Simulation summary

| compound | symmetry | case | functional | remark | result |
|---|---|---|---|---|---|
| Pca2_1 Hf0.5Zr0.5O2 (001) slab in vacuum (3 cation layers) | - | polar along c, Hf and Zr ordered in alternate layers, positive face carrying 1 extra OH⁻ and negative face 1 extra H⁺ per 26 Å² | PBEsol on r2SCAN+rVV10 geometries | not checked against measurements | specific surface energy (mean of both faces, relative to the crystal and free H2O at 0 K) 1.2 J/m^2; E_rel w.r.t. monoclinic P21/c bulk and H2O(g) at 0 K 711.4 meV per cation; energy of the parent bulk crystal relative to the bulk monoclinic (P21/c) phase 55.8 meV per cation; reaction energy relative to the bare film per pair of charges added to the surfaces, with uptake of H2O (negative if favorable) -3.255 eV |
| sinoite (Si2N2O) | - | F–vacancy defect pair (F_O–V_Si), charge -3, atom: N with 2 Si at 1.61 Å, 1.9 Å from the defect | HSE06 ΔSCF on r2SCAN geometries | such values missed their lab check | N 1s BE shift vs. pristine crystal -4.76 eV |
| InGaZnO4 | P2/m | N at an interstitial site, cation-ordered cell, M = 0 μB at charge +5, M = 1 μB at charge +4 | HISS | one charge is never the lowest (negative U); an unsure charge correction; such values missed their lab check | FWHM at 0 K of the luminescence from electron capture by a centre of charge +5 0.48 eV |
| the reaction Al(CH3CH(CH2)CH3)Cl2* → AlCl2* + CH3CH(CH2)CH3* on Al/Rh-terminated RhAl(110) | - | - | optB88-vdW//rev-vdW-DF2 | this method puts whole depositions too far uphill | reaction energy with each species adsorbed separately 0.17 eV |
| tBuCOOH adsorbed on amorphous HfO2 with 6.7 OH per nm² | - | coverage 0.84 per nm², reacted: split into C5H9O2 (on Hf) and H (on O), 1 O-H bond opened | rev-vdW-DF2//r2SCAN+rVV10 | not checked against measurements; one small patch, and a learned potential made the glass; other products may be lower | reactive adsorption energy from the gas (negative if exothermic) -1.49 eV |
| amorphous ternary oxide containing indium and gallium in a mole ratio of 1 to 5 | - | O atom (bonded to 1 In and 2 Ga at 1.84 to 2.13 Å), sample 2, generated by quenching, no defect introduced | HSE06 on r2SCAN geometries | such values missed their lab check; a learned potential made the glass | ¹⁷O quadrupolar coupling constant C_Q 5.62 MHz |
| Si(100)-(2×1):Cl with one Cl on each dimer atom | - | etch step (*Ge)2SiCl2 → the surface without it + SiCl2(g) (SiCl2 leaving; once the site has reacted with 1 Cl2; Ge in place of two of the site's Si neighbours), 1.18 nm² supercell | RPBE//r2SCAN+rVV10 | r2SCAN+rVV10 missed its lab check on desorption; includes the strain of a crowded layer | reaction energy to the separated products -0.77 eV; ΔE_des of the gaseous product -0.26 eV |
| gaseous Al(vinyl) | - | name: vinylaluminium | ωB97M-V without VV10//ωB97X-D3(BJ) | not checked against measurements | static electronic polarizability (αxx + αyy + αzz)/3 10.1 Å3 |
| bare Ru(0001) surface | - | (1-ethyl-1,4-cyclohexadiene)(ethylbenzene)ruthenium adsorbed on a full inhibitor layer of pyridine (bound by pyridine → pyridine*; 2.5 per nm²), surface cell area 1.57 nm² | transition-state theory on r2SCAN+rVV10 | not checked against measurements; with estimated vibrations | activation energy for molecular desorption from the Arrhenius equation at 250 °C 0.94 eV; log10 of the frequency factor for molecular desorption in s⁻¹ at 250 °C 19.1; log10 of the rate coefficient for molecular desorption in s⁻¹ at 150 °C 7.9; log10 of the rate coefficient for molecular desorption in s⁻¹ at 250 °C 10.1; log10 of the rate coefficient for molecular desorption in s⁻¹ at 350 °C 11.5 |
| bixbyite In2O3 | - | In-site vacancy, charge +1, spin 1, on the In site with 6 O at a mean 2.19 Å, about C1 symmetry, nucleus: O with 1 O at 1.31 Å and 1 In at 2.47 Å, 3.66 Å from the atom with the most spin, mean of 2 alike | DFT-HSE06 | a lower, rearranged state exists; the state is in doubt; the sign means little, as η is near 1 | CQ(¹⁷O) -14.0 MHz; asymmetry parameter of the electric-field-gradient (EFG) tensor 0.97 |
| alpha-Si3N4 | - | Ag at an interstitial site | DD-RSH-CAM | a lower state may be missing; less sure for a partly filled d or f shell; a charge may not be stable; this method missed its lab check | trap level Et − Ev (+1/0) 5.70 eV; trap depth Ec − Et (+1/0) 1.55 eV; trap level Et − Ev (0/-1) 5.77 eV; trap depth Ec − Et (0/-1) 1.48 eV |
| alpha-quartz SiO2 | P3221 | substitutional Nb impurity at the Si site | DFT-HSE06 | the carriers may be the host's own; a further charge may be stable; this method missed its lab check | lowest thermodynamically stable charge state -2 e |